* (101)-oriented alpha-cristobalite SiO₂ with a silanol number of 4.9 OH/nm2 (all single silanols), reaction Sn-O-H* + LaCp3 → Sn-O-La(C5H5)2* + CpH (next cycle's ligand exchange; following O-H* + SnCl4 → O-SnCl3* + HCl and then O-SnCl3* + H2O → O-SnCl2(OH)* + HCl and then O-SnCl2(OH)* + H2O → O-SnCl(OH)2* + HCl and then O-SnCl(OH)2* + H2O → O-Sn(OH)3* + HCl; the grafted Sn is bonded to one O and one OH of the surface), A_cell = 1.63 nm²: HSE06-D3(BJ)//r²SCAN+rVV10 (remark: the starting surface has a lower form) computed thin-slab band gap including surface states before the reaction 6.18 eV, vacuum-referenced highest occupied level of the unreacted slab -8.82 eV, slab LUMO energy relative to vacuum before the reaction step -2.64 eV, computed energy gap of the thin slab including surface states at the reaction's saddle point 3.24 eV, computed band gap of the thin slab after the reaction step (surface states included, any gas-phase product removed) 3.83 eV, E_HOMO − E_vac of the slab after the reaction step with any gaseous product removed -6.22 eV